r²SCAN ΔSCF on r²SCAN+rVV10 geometries run on α-cristobalite SiO2(101) surface with 4.9 single silanol groups per nm², Ti atom (in C12H21O5Ti; bonded to 2 O and 3 C, and to O of the surface) of the adsorbed product of the step O-Ti(C5Me5)(OMe)2* + O3 → O-Ti(OMe)2(C5Me5O3)* (earlier: Ti(C5Me5)(OMe)3 binds at O-H and loses OMe as MeOH), coverage 0.61 per nm² (remark: not checked against measurements; the product may have lower forms; less sure for a transition metal in a compound) finished: core-level Ti 2p3/2 binding-energy shift (relative to Ti bonded to 3 O and 5 C in gaseous Ti(C5Me5)(OMe)3) = 0.90 eV, initial-state part of the Ti 2p3/2 shift (relative to Ti bonded to 3 O and 5 C in gaseous Ti(C5Me5)(OMe)3) = 1.51 eV, final-state (screening) part of the Ti 2p3/2 shift (relative to Ti bonded to 3 O and 5 C in gaseous Ti(C5Me5)(OMe)3) = -0.61 eV
ωB97X-D3(BJ) run on the gas-phase ligand exchange Ir(Me-amd)(CO)2 + AlCl3 → IrCl(CO)2 + Al(Me-amd)Cl2, Me-amd: N,N'-dimethylacetamidinate finished: S(TS) − ΣS(isolated starting reactants) at 298 K and 1 bar for step 1 of 2 on the singlet path = -206.5 J/(mol K), ZPE(TS) − ΣZPE(separated reactants) for step 1 of 2 on the singlet path = 7.4 kJ/mol
r²SCAN+rVV10 run on layered hexagonal (held flat) Zn0.67Mg0.33O with uncompensated vacancies on 4.17% of the O sites, stress-free, one quasi-random Zn32Mg16O46 cell finished: mean net Bader charge of Zn = 1.22 e, mean net Bader charge of Mg = 1.74 e, mean net Bader charge of O = -1.45 e
HSE06-D3(BJ)//r²SCAN+rVV10 run on bare zinc-blende ZnS(110), etch step SF6(g) → F and SF5, at the surface (SF6 breaking its S-F bond), 1.22 nm² cell (remark: not checked against measurements; a lower path may exist; its electronic state is in doubt; no saddle was found; other bonds change too) finished: ΔE‡ relative to the adsorbed state = 2.61 eV, Ea,overall (largest rise from any state to a later one) = 2.61 eV
HSE06 run on interstitial H near the SiO2/(001) Si interface stretched biaxially by 1.5%, 5.5 Å into the amorphous SiO2 from interface 1, bonded to 1 O at charge +1, bonded to 1 Si at charge -1, Fermi level at the VBM of Si, against H2 molecules (remark: one site in one model; its depth differs with its charge; not checked against measurements) finished: formation energy, charge state -1 = 2.51 eV
optB88-vdW//rev-vdW-DF2 run on Ni(CH3N(CH3)CH2C(CH3)O) adsorbed on Al-terminated NiAl(100) (remark: the same calculation in rev-vdW-DF2 missed its lab check) finished: reaction energy of formation from solid nickel and the gases CH4, H2O, NH3 and H2 = 1.96 eV
DD-r²SCAN + one-dimensional multiphonon theory with HSE06 coupling run on rutile germania, Ni substitutional on Ge, net spin 0 μB at charge 0 and 1 μB at charge -1 (remark: other routes probably dominate; such values missed their lab check badly, and real capture can be far faster) finished: σp (direct multiphonon, 300 K, q = -1) = 6.1e-21 cm²
rev-vdW-DF2 with HSE06 band edges run on ordered Mg0.5Zn0.5Se (#115), Ni substitutional on Zn, an ordered alloy, with the pure elements as reservoirs (remark: not checked against measurements) finished: defect formation energy with EF halfway between the VBM and CBM = 1.89 eV, favored charge state for the Fermi level at the gap center = 0.00 e
HSE06 ΔSCF run on orthorhombic Hf0.5Zr0.5O2(100) on amorphous SiO2, Hf atom (bonded to 6 O at 1.96 to 2.82 Å and 1 H at 1.98 Å; bonded to the added H; 1.3 Å into the orthorhombic Hf0.5Zr0.5O2 from the interface) at an O vacancy with added H (charge +1; 0.4 Å into the orthorhombic Hf0.5Zr0.5O2 from the interface) in a stack (remark: atoms' shifts narrowly missed their lab check; one small model of the interface; the alloy is an ordered stand-in; includes a wider rearrangement of the stack; the frozen core made Hf's shifts 21% too large in test molecules) finished: ΔEB(Hf 4f) relative to the mean defect-free o-Hf0.5Zr0.5O2 line = -0.03 eV
DD-PBE0 on HSE06 geometries run on 4H-silicon carbide, Ge substitutional on Si adjacent to a vanadium substitutional on Si, 4H polytype, charge 0, spin 1/2, on the hexagonal site of Si and the quasi-cubic site of Si, about Cs symmetry, nucleus: C with 2 Si at 1.86 Å, 1 Ge at 1.96 Å and 1 V at 1.98 Å, 1.98 Å from the atom with the most spin finished: ¹³C Fermi contact term a = -19.3 MHz, dipolar part of the ¹³C hyperfine interaction, (A∥ − A_iso)/2 = -1.08 MHz, spin density integrated over the atom's Voronoi cell = -0.008 electrons
rev-vdW-DF2 run on amorphous InGaZnO4 with 6.9 OH per nm², band of the Mo-O stretch of O bonded to Ga and Mo (the higher in wavenumber of 2 such; one mode per cell) at the reacting site after the step O-MoO2Cl* + H2O → O-MoO2(OH)* + HCl (earlier: MoO2Cl2 binds at O-H and loses Cl as HCl), 1.2 nm² cell (remark: not checked against measurements; one small patch, and a learned potential made the glass; the product may have lower forms) finished: absolute IR intensity A per cell (E-field perpendicular to the surface) = 81 km/mol
r²SCAN+rVV10//rev-vdW-DF2 run on reaction Al(Me-amd)Cl* → AlCl* + Me-amd* on Al/Cu-terminated η2-CuAl(001) (axes b < c < a), Me-amd: N,N'-dimethylacetamidinate (remark: this method puts whole depositions too far uphill) finished: reaction energy at infinite separation of the adsorbed species = 0.63 eV
LAK with a full core hole on r²SCAN geometries run on indium zinc oxide (amorphous, 5 In per 1 Zn), O atom (neighbours In at 2.07 Å (which has 5 O), In at 2.10 Å (5 O), In at 2.12 Å (6 O), Zn at 2.19 Å (4 O)), defect-free, quenched sample 4, 1 eV broadening, energy scale calibrated to ZnO's measured peak (remark: not checked against measurements; a learned potential made the glass) finished: cross section at the 1st of 2 maxima in the O K-edge NEXAFS spectrum = 1.09 Mb, O K-edge XAS peak cross-section (peak 2 of 2) = 0.55 Mb
r²SCAN-D4//ωB97X-D3(BJ) run on product-side complex on the gas-phase ligand-exchange pathway from MoF6 + GeH4 to MoHF5 + GeH3F, singlet (remark: not checked against measurements) finished: 298 K enthalpy referenced to the isolated reactants = 50.1 kJ/mol
RPBE-D3(0) on r²SCAN+rVV10 geometries run on one C atom on free-standing monolayer 1H-WSe2 with two Se vacancies, one in each face and as close as they can be (remark: barely checked against measurements) finished: energy released on binding the free atom at its most stable site = 7.87 eV
LAK on r²SCAN geometries run on a-InGaZnO (In:Ga:Zn = 5:1:6), O atom (bonded to 4 In; to 3 In without the defect; 2.74 Å from the defect) at an O vacancy holding two H (charge 0; as two H on metals; the missing O was bonded to 1 In and 2 Zn; nearest metals Zn at 1.9 Å, In at 2.1 Å, Zn at 2.1 Å, Zn at 2.8 Å and Zn at 3.0 Å) (remark: such values missed their lab check; a learned potential made the glass; includes a lasting rearrangement of the glass) finished: C_Q(¹⁷O) = 2.99 MHz
r²SCAN-D4//ωB97X-D3(BJ) run on product complex of the gas-phase silylation YCp3 + SiH4 → Y(SiH3)Cp2 + CpH, singlet (remark: not checked against measurements) finished: 298 K enthalpy referenced to the isolated reactants = 98.0 kJ/mol
r²SCAN run on gallium zinc oxide (amorphous, 5 Ga per 1 Zn), O atom (bonded to 3 Ga; 3.09 Å from the defect) at interstitial H (charge -1; as a hydroxyl; nearest metals Ga at 2.4 Å, Ga at 2.5 Å, Ga at 2.8 Å, Ga at 3.0 Å and Ga at 3.2 Å) (remark: such values missed their lab check; a learned potential made the glass; metals trap two of the electrons; includes a lasting rearrangement of the glass) finished: C_Q(¹⁷O) = 6.49 MHz, EFG asymmetry parameter η = 0.37
ωB97X-D3(BJ) run on transition state of the gas-phase abstraction Rh(C2H4)2(acac) + F → Rh(CH3C(O)CHC(CH2)O)(C2H4)2 + HF, doublet path; acac: acetylacetonate finished: d(C–H) of the breaking bond = 1.46 angstrom, bond order (Mayer) of the C–H bond undergoing cleavage = 0.44, F···H separation in the nascent bond = 1.16 angstrom, F–H Mayer bond order (forming bond) = 0.45
r²SCAN+rVV10 run on Si substitutional at the Sn site of freestanding single-layer SnO (remark: the same atoms are lower as another defect; such values missed their lab check) finished: E(+/0) - E_VBM = 1.71 eV, E_CBM - E(+/0) = 1.71 eV, vacuum-referenced (+1/0) charge transition level = -4.14 eV, E(0/-) - E_VBM = 2.80 eV, E_CBM - E(0/-) = 0.62 eV, vacuum-referenced (0/-1) charge transition level = -3.05 eV
r²SCAN+rVV10 run on otherwise passivated Si(110):H surface, reaction AsH2* + H* → AsH* + H2(g) (elimination from an adsorbed fragment; the group's H leaves with the other site's H) at two bonded surface atoms (Ge-AsH2 and Ge-H), 1.25 nm² cell finished: outward dipole change Δμ per cell (TS − initial surface) = -0.07 e Å, q_Hirshfeld(reacting Ge) at the TS = 0.05 e, q_Hirshfeld(reacting As) at the TS = 0.07 e
r²SCAN run on monoclinic zirconium dioxide (#14), Au substitutional on Zr, charge -3 finished: Bader charge of one Zr atom 3.8 Å from the defect center = 2.66 e, Bader charge of one O atom 3.9 Å from the defect center = -1.37 e, Bader charge of one Zr atom 4.0 Å from the defect center = 2.66 e
PBE0-D3(BJ) on r²SCAN+rVV10 geometries run on Ga2O3 in the amorphous state, one Kr atom, at one cell's bottleneck, in a ring of 5 Ga and 5 O atoms, centred 1.58 Å from the nearest atom of the undisturbed glass, closest contact Kr to Ga 2.58 Å (remark: not checked against measurements; a learned potential made the glass; bonds of the glass change; a lower path may be missing) finished: overall permeation barrier along the optimal minimum-energy path (MEP) through the glass, referenced to the isolated gas species = 4.74 eV, diffusion barrier (highest point on the lowest-barrier path through the glass, relative to the lowest-energy site) = 3.09 eV
binary-encounter-Bethe (BEB) theory on G0W0 levels//ωB97X-D3(BJ) run on gaseous GeH3(NiPr2), name: (diisopropylamino)germane (remark: not checked against measurements) finished: 10 eV total electron ionisation (EI) cross-section = 0.338 Å², 12 eV total electron ionisation (EI) cross-section = 0.797 Å², 15 eV total electron ionisation (EI) cross-section = 3.40 Å², 20 eV total electron ionisation (EI) cross-section = 9.18 Å², 30 eV total electron ionisation (EI) cross-section = 17.4 Å², 50 eV total electron ionisation (EI) cross-section = 23.8 Å²
r²SCAN on HSE06 geometries run on AlN (aluminum nitride), Ta substitutional on Al, charge -1, spin 3/2, about Cs symmetry, nucleus: Ta with 5 N at 2.08 to 2.79 Å, part of the defect and with the most spin (remark: sensitive to the k-mesh) finished: spin density integrated over the atom's Voronoi cell = 1.617 electrons
rev-vdW-DF2 run on NbBr5 adsorbed on the Si-terminated (10-12) face of NbSi2 after preadsorption of 3.3 N(CH3)2 species per nm², 1.53 nm² cell (remark: the layer rearranges into a higher form than its reference, and a lower one may exist; it may split as it lands; the search may have missed a lower arrangement of the layer) finished: net charge of the adsorbed species by Bader analysis = -1.07 e, work-function difference between the surface with and without the adsorbate = 0.79 eV, highest harmonic vibrational frequency of the adsorbate = 250 cm^-1
r²SCAN run on θ-Al2O3 (C2/m), Ga on Al's site next to interstitial H, charge -1, C1 symmetry, local vibrational mode: the 2nd highest of 3 finished: fraction of the mode's kinetic energy localized on the defect's H atom = 0.97
LC-ωPBE-D3(BJ)/SMD//B3LYP-D4 run on Si–O bond cleavage in SiF3-OSi(OH)3 (a cluster model of SiO2) by HF2⁻ in aqueous solution, 2 further explicit waters, etchant at 1 mol/L, associative path (remark: this method missed its lab check) finished: activation free energy at 25 °C (largest rise from the reactants or any earlier minimum) = 31.6 kJ/mol, log10 of the Eyring rate constant per bond (s⁻¹) at 25 °C and 1 M etchant = 7.3
PBEsol run on CoSi2 (cobalt disilicide) (#225), Cl randomly substituted for Co, 2.9 per 100 lattice sites, or 9% of the Co sites (remark: many defects may have changed form on relaxing) finished: smallest nearest-neighbour separation between chlorine atoms = 3.02 angstrom, d_min(Cl–Co) = 3.05 angstrom, d_min(Cl–Si) = 2.14 angstrom, smallest nearest-neighbour separation between cobalt atoms = 3.67 angstrom, d_min(Co–Si) = 2.18 angstrom, smallest nearest-neighbour separation between silicon atoms = 2.40 angstrom
DD-PBE0 on r²SCAN geometries run on single interstitial Co atom in a-Y2Si2O7, mean over cells' lowest sites (remark: not checked against measurements; a learned potential made the glass) finished: E(3+/2+) - E_VBM = 1.41 eV, E(2+/+) - E_VBM = 4.81 eV, E(+/-) - E_VBM = 5.42 eV
DD-PBE0 on HSE06 geometries run on baddeleyite-type hafnia, In substitutional on Hf adjacent to Li in an interstitial position, charge +1, spin 1/2, about C1 symmetry, nucleus: Li with 5 O at 1.84 to 2.13 Å, 1 In at 2.36 Å and 1 Hf at 2.62 Å, part of the defect, 6.38 Å from the atom with the most spin finished: ⁷Li isotropic hyperfine coupling constant = -0.14 MHz, axial component b of the ⁷Li hyperfine tensor (A∥ = A_iso + 2b) = 0.29 MHz, ⁷Li quadrupolar coupling constant CQ = -0.28 MHz, spin density integrated over the atom's Voronoi cell = 0.000 electrons
rev-vdW-DF2 run on solid Cu(C10H12NO)2 (C10H12NO has SMILES CC(C)N=c1cccccc1[O-]), molecular crystal, space group P41212, 4 formula units per primitive cell (remark: this method missed its lab check on differences between like compounds; this functional's sublimation energies depend on the pseudopotentials) finished: magnitude of the static lattice energy (vibrations neglected) = 152.2 kJ/mol, enthalpy of sublimation at 298 K = 148.0 kJ/mol, rigid-molecule static sublimation energy (in-crystal molecular geometry) = 158.8 kJ/mol, intramolecular energy change on going from the crystal conformation to the relaxed gas-phase conformation = -6.6 kJ/mol